r2SCAN+D3(BJ) gives As substituting for Se (site 3 of 4) in TaSe2 in P-6m2 (1 in 24) a substitution energy of 1.64 eV. HSEsol+SOC gives Ru2Al11Pb in Imm2 (close pair) a density of states within about 0.4 eV of the Fermi level of 0.291 states/eV per atom. r2SCAN predicts that the point defect B_C in Ti₄In₂CO in P3̄m1 (on 1 of 4 sublattice sites) has a density of states within about 0.4 eV of the Fermi level of 0.580 states/eV per atom. PBEsol predicts that the (100) surface plane of In₂SnTeO₈ in Cmmm (10.0 Å thin film) has a work function of 7.20 eV. OFR2 predicts that the neutral point defect Co_Al (9-fold site) in CoAl₅ in I4/mcm (periodic cell with 24 atoms) has a density of states within about 0.4 eV of the Fermi level of 0.411 states/eV per atom. MACE-MPA-0 (machine-learned potential) predicts that the point defect Cd_Zn (6-fold site) in SrZn₂ in P6₃/mmc (on 1 of 24 sublattice sites) has a substitution energy of 0.00 eV. HSEsol gives the (110) surface plane of RhAl₈ in I4/mmm (11.9 Å thin film) a computed band gap of 0.00 eV. AM05+SOC predicts that the point defect Si_Al (14-fold site) in FeAl₂ in Fd3̄m (on 1 of 16 sublattice sites) has a density of states within about 0.4 eV of the Fermi level of 0.656 states/eV per atom, a net spin moment of the cell of 0.011 μB and a largest spin moment on one atom of 0.030 μB. r2SCAN+SOC predicts that the (010) surface plane of PbSnS₂ in C2/m (12.3 Å thin film) (remark: doubtful: the cells may differ in a second way, such as a distortion that only some of them made, so their differences needn't come from the stated change) has an electron affinity of 3.74 eV. r2SCAN predicts that the (110) surface plane of Zr₂CoGe in P2₁/m (9.0 Å thin film) has a work function of 4.46 eV. BLYP predicts that the neutral point defect V_C (next to 6 Hf) in Hf₃ZrC₂N₂ in R3m (relative to the pure elements, supercell of 32 atoms) (remark: doubtful: it includes the strain energy of another functional's geometry) has a defect formation energy of 2.36 eV. HSE06 gives the neutral point defect V_Te in Pd₂NiTe₆ in P3̄1m (relative to the pure elements, supercell of 27 atoms) (remark: doubtful: it includes the strain energy of another functional's geometry) a defect formation energy of 1.07 eV.